{"formula": "orthorhombic O4 Si1 Sn1", "sg": "Cmmm", "case": "(010) surface, film thickness 6.5 Å", "xc": "GGA-PBE", "electron affinity [eV]": 5.99}
{"formula": "lead sulfide", "case": "2D form", "xc": "WC", "electron affinity [eV]": 2.74}